[r2SCAN meta-GGA] amorphous InGaZnO4, O atom (bonded to 3 In; 2.80 Å from the defect) at an O vacancy (charge +2; the missing O was bonded to 3 In and 1 Ga; nearest metals Ga at 2.2 Å, In at 2.2 Å, In at 2.3 Å, In at 2.6 Å and Ga at 3.4 Å) (remark: such values missed their lab check; a learned potential made the glass): ¹⁷O NMR quadrupolar coupling parameter C_Q = 4.80 MHz, electric field gradient asymmetry parameter = 0.19